First-principles data

Q: What does r2SCAN give for tetragonal cesium calcium magnesium phosphide (Cs<sub>2</sub>CaMgP<sub>2</sub>) (P-4m2) (remark: doubtful)?
A: The hole eff. mass (directional harmonic avg.) is 1.857 m0.

Q: What does CAM-B3LYP+SOC give for Br8HfTh (I-4m2, No. 119) (using the HfThCl8 cell parameters)?
A: The theoretical E<sub>g</sub> (direct) is 6.422 eV.

Task: estimate the r2SCAN+D3(BJ) result for trigonal hafnium zirconium titanium oxide (HfZrTiO<sub>6</sub>) (P3m1).
Answer: volume per atom 13.2 Å³ per atom

Q: What does HSE06 give for orthorhombic NbRb<sub>2</sub>SeI<sub>2</sub>Br<sub>3</sub> (Fmm2)?
A: The E<sub>f</sub> is -1.30 eV/atom.

Q: What does LDA give for Al3AsSb2 (P3m1)?
A: The lowest zone-centre optic mode frequency (negative when imaginary) is 46.13 cm-1.

Q: What does r2SCAN give for tetragonal beryllium zinc telluride (BeZnTe<sub>2</sub>) (P-4m2) (uniaxial [110] strain of +1.6%)?
A: The lattice thermal conductivity (κ<sub>xx</sub> + κ<sub>yy</sub> + κ<sub>zz</sub>)/3 at 300 K is 19.44 W m⁻¹ K⁻¹, the phonon thermal conductivity perpendicular to the c-axis at 300 K is 20.50 W m⁻¹ K⁻¹, the κ<sub>L</sub> along the c axis at 300 K is 17.31 W m⁻¹ K⁻¹ and the lattice thermal conductivity (κ<sub>xx</sub> + κ<sub>yy</sub> + κ<sub>zz</sub>)/3 at 300 K with one isotope per element is 21.37 W m⁻¹ K⁻¹.

Q: What does HSE06 give for hexagonal aluminium diboride (P6/mmm) (uniaxial [11-20] strain of +1.2%)?
A: The theoretical E<sub>gap</sub> is 0.00 eV.

Q: What does PBEsol give for cubic Be<sub>4</sub>SeO<sub>3</sub> (P-43m)?
A: The volume per atom is 9.1 Å³ per atom.